At the DFT-HSE06 level, Ni2BaGe (space group #166) shows a calculated band gap of 0.00 eV.
According to DFT-PBEsol, an ordered PbS0.25Se0.25Te0.5(010) slab (space group #12) (4.4 Å thick film) has a calculated band gap of 1.32 eV.
According to rev-vdW-DF2, a neutral Cu interstitial in NbMo3SSe7 (space group P3m1) (36-atom cell, from the pure elements) (remark: doubtful: it includes the strain energy of another functional's geometry) has a defect formation energy of 0.62 eV.
At the DFT-r2SCAN level, an ordered In0.6Al0.4P0.4As0.6(100) slab (space group #44) (8.2 Å thick film) shows a surface energy of 0.71 J/m².